Calculated properties

- ordered In<sub>0.875</sub>Ga<sub>0.125</sub>As [No. 119], Te<sub>As</sub> (next to 4 In), 1/16 substitution: hybrid DFT (HSE06) (remark: doubtful: it includes the strain energy of another functional's geometry) energy of substitution 0.66 eV